First-principles data

[GGA-PBEsol] HfSiO4 (hafnium silicate) in P-421m, (100) facet, 6.7 Å film: valence band maximum below the vacuum level = 7.86 eV
[r²SCAN] Mg2SnGeO6 in R3: cell volume per atom = 10.5 Å3/atom
[GGA-PBEsol] (010)-oriented Fe2GeS2Se surface in Pc, 11.2 Å film (remark: doubtful): mean nearest-neighbor separation = 2.197 Å, film thickness measured between the outermost atomic centers = 10.30 Å, closest atom–atom distance = 2.099 Å
[r2SCAN+D3(BJ)] Ge3H, two-dimensional structure: E_vac − E_CBM = 3.87 eV
[GGA-PBE] LiO4Cl in Cmcm: volumetric mass density = 2.289 g/cc, mean nearest-neighbor separation = 1.561 Å, a = 6.516 Å, average nearest-neighbor distance around Li (CN = 8) = 2.442 Å [experiment: LiO4Cl (Pnma): density = 2.43 g/cm³ (298 K)]
[r²SCAN] InGaSb2 in Cm (remark: doubtful: it includes the strain energy of another functional's geometry): formation energy from the elements = 0.03 eV atom⁻¹
[r2SCAN+D3(BJ)] (110)-oriented cubic aluminum arsenide surface, 6.0 Å film: theoretical band-gap energy = 0.63 eV [experiment: bulk AlAs (cubic, F-43m): band gap = 2.16 eV (indirect)]
[WC] FeCo2Ni in P4/mmm (remark: doubtful: it includes the strain energy of another functional's geometry): formation energy from the elements = -0.03 eV atom⁻¹
[revPBE] (11-20)-oriented delafossite YCuO2 surface in R-3m, 7.0 Å film: valence band maximum below the vacuum level = 3.79 eV
[r²SCAN] (100)-oriented D022 tantalum trialuminide surface in I4/mmm, 15.3 Å film: average DOS within approximately ±0.2 eV of the Fermi level = 0.299 states/eV per atom
[GGA-PBE] InGaAl6N8 in Pm, neutral N vacancy (site 4 of 8), 32-atom cell (remark: doubtful: the moment doesn't fit the electron count, so bands are partly filled on this k-mesh): net magnetic moment of the simulation cell (spin only) = 0.519 μB, maximum site-projected spin moment = 0.137 μB
[HSE06] AgScS2 in R3m: theoretical minimum direct band gap = 3.085 eV